We ran RPBE on rescaled r²SCAN geometries on the V_Al–P complex in cubic RuAl (Pm-3m, no. 221) (remark: not checked against measurements; the lone vacancy reconstructs, with one Ru atom moved from its own site to a site of Al) and found that its base-10 logarithm of the number of vacancies per host atom needed to bind half of the phosphorus atoms at 100 °C is -85.3, its base-10 logarithm of the number of vacancies per host atom needed to bind half of the phosphorus atoms at 400 °C is -47.2 and its base-10 logarithm of the number of vacancies per host atom needed to bind half of the phosphorus atoms at 800 °C is -29.6.

We ran r²SCAN+rVV10 on rescaled r²SCAN geometries on one phosphorus atom captured by a single vacancy in cubic Cu (Fm-3m, no. 225) (remark: not checked against measurements) and found that its base-10 logarithm of the number of vacancies per host atom needed to bind half of the phosphorus atoms at 100 °C is -50.7, its base-10 logarithm of the number of vacancies per host atom needed to bind half of the phosphorus atoms at 400 °C is -28.0 and its base-10 logarithm of the number of vacancies per host atom needed to bind half of the phosphorus atoms at 800 °C is -17.5.

When P trapped at a vacancy in Ru (P63/mmc) is calculated with r²SCAN (remark: not checked against measurements; the small cell strains the interstitial, raising its energy), the base-10 logarithm of the number of vacancies per host atom needed to bind half of the phosphorus atoms at 100 °C is -80.7, the base-10 logarithm of the number of vacancies per host atom needed to bind half of the phosphorus atoms at 400 °C is -45.5 and the base-10 logarithm of the number of vacancies per host atom needed to bind half of the phosphorus atoms at 800 °C is -29.3.

When the V_Ti–P complex in orthorhombic TiSi2 (Fddd, no. 70) is calculated with PBEsol on rescaled r²SCAN geometries (remark: not checked against measurements; a lower, broken-up form of the interstitial isn't counted), the base-10 logarithm of the number of vacancies per host atom needed to bind half of the phosphorus atoms at 100 °C is -35.1, the base-10 logarithm of the number of vacancies per host atom needed to bind half of the phosphorus atoms at 400 °C is -19.5 and the base-10 logarithm of the number of vacancies per host atom needed to bind half of the phosphorus atoms at 800 °C is -12.3.

We ran RPBE on rescaled r²SCAN geometries on one phosphorus atom captured by a single vacancy in cubic Rh (Fm-3m, no. 225) (remark: not checked against measurements; it has a very soft mode at the vacancy, so its vibrations are rough) and found that its base-10 logarithm of the number of vacancies per host atom needed to bind half of the phosphorus atoms at 100 °C is -35.9, its base-10 logarithm of the number of vacancies per host atom needed to bind half of the phosphorus atoms at 400 °C is -21.2 and its base-10 logarithm of the number of vacancies per host atom needed to bind half of the phosphorus atoms at 800 °C is -14.3.

When the V_Al–P complex in tetragonal TiAl (P4/mmm, no. 123) is calculated with PBEsol on rescaled r²SCAN geometries (remark: not checked against measurements; run without spin, though r2SCAN would give the crystal moments), the base-10 logarithm of the number of vacancies per host atom needed to bind half of the phosphorus atoms at 100 °C is -59.5, the base-10 logarithm of the number of vacancies per host atom needed to bind half of the phosphorus atoms at 400 °C is -33.6 and the base-10 logarithm of the number of vacancies per host atom needed to bind half of the phosphorus atoms at 800 °C is -21.6.

We ran PBEsol on rescaled r²SCAN geometries on the V_Ni–P complex in orthorhombic NiSi (Pnma, no. 62) (remark: not checked against measurements) and found that its base-10 logarithm of the number of vacancies per host atom needed to bind half of the phosphorus atoms at 100 °C is -27.5, its base-10 logarithm of the number of vacancies per host atom needed to bind half of the phosphorus atoms at 400 °C is -15.5 and its base-10 logarithm of the number of vacancies per host atom needed to bind half of the phosphorus atoms at 800 °C is -10.0.

When the V_Al–P complex in cubic IrAl (Pm-3m, no. 221) is calculated with r²SCAN (remark: not checked against measurements; the real crystal is probably full of vacancies, unlike this ideal one; the small cell strains the interstitial, raising its energy), the base-10 logarithm of the number of vacancies per host atom needed to bind half of the phosphorus atoms at 100 °C is -60.6, the base-10 logarithm of the number of vacancies per host atom needed to bind half of the phosphorus atoms at 400 °C is -33.8 and the base-10 logarithm of the number of vacancies per host atom needed to bind half of the phosphorus atoms at 800 °C is -21.4.

We ran r²SCAN+rVV10 on rescaled r²SCAN geometries on one phosphorus atom captured by a single vacancy in cubic Mo (Im-3m, no. 229) (remark: not checked against measurements) and found that its base-10 logarithm of the number of vacancies per host atom needed to bind half of the phosphorus atoms at 100 °C is -98.1, its base-10 logarithm of the number of vacancies per host atom needed to bind half of the phosphorus atoms at 400 °C is -54.7 and its base-10 logarithm of the number of vacancies per host atom needed to bind half of the phosphorus atoms at 800 °C is -34.6.